Simulation summary

crystal  symmetry  functional  result
CoTaTe<sub>5</sub>  No. 63  r2SCAN  density of states within about 0.4 eV of the Fermi energy 0.479 states/eV per atom
As<sub>3</sub>Ga<sub>5</sub>P<sub>2</sub>  No. 44  mBEEF  hole conductivity effective mass (directional harmonic mean) 0.181 mₑ